DFT results

We ran r2SCAN on an O atom (bonded to 2 Ga and 2 Zn; to 1 Ga and 2 Zn without the defect; 2.69 Å from the defect) at an O vacancy (charge +2; the missing O was bonded to 1 Ga and 3 Zn; nearest metals Zn at 2.0 Å, Zn at 2.0 Å, Ga at 2.2 Å, Zn at 2.8 Å and Ga at 3.0 Å) in amorphous In-Ga-Zn oxide (In:Ga:Zn = 1:3:6) (remark: such values missed their lab check; a learned potential made the glass; includes a lasting rearrangement of the glass) and found that its ¹⁷O quadrupole coupling constant (C_Q) is 2.37 MHz and its asymmetry η_Q of the quadrupole coupling tensor is 0.85.
When the band of the skeletal bend at S bonded to C and three O (mixed with the bend of OH bonded to two Hf; the higher in wavenumber of 2 such; 4 modes per cell) at the reacting site after the step OH* + MeSO3H → O3SMe* + H2O on hydroxylated monoclinic HfO2(-111) with terminal and bridging OH densities of 2.3 and 2.3 nm⁻² respectively (1.3 nm² cell) is calculated with PBEsol (remark: not checked against measurements; the product may have lower forms; rough, from few k-points), the total in-plane IR intensity per cell (both components added) is 150 km/mol.
When an In atom (bonded to 5 O; to 6 O without the defect; 2.57 Å from the defect) at interstitial H (charge -1; as a hydroxyl; nearest metals In at 2.6 Å, In at 2.7 Å, In at 2.7 Å, In at 3.0 Å and In at 3.1 Å) in amorphous In-Ga-Zn oxide (In:Ga:Zn = 4:1:1) is calculated with r2SCAN (remark: such values missed their lab check, which had only other elements; a learned potential made the glass; it may ionize in a larger cell; metals trap two of the electrons, and in HSE06 such forms are almost never as stable as charge +1), the nuclear quadrupole interaction constant C_Q(¹¹⁵In) is 237 MHz and the asymmetry η_Q of the quadrupole coupling tensor is 0.23.
When the recoil ejection of O from the surface of surface-fluorinated bixbyite Y2O3(111), 3.1 bridging F nm⁻² (kick along the outward normal to the O atom, which has 3 O-Y bonds to the surface and lies 0.55 Å below the highest atom, 1.94 nm² cell at 0 K) is calculated with PBEsol on r²SCAN geometries (remark: not checked against measurements), the neutral O removal energy at frozen geometry is 9.94 eV.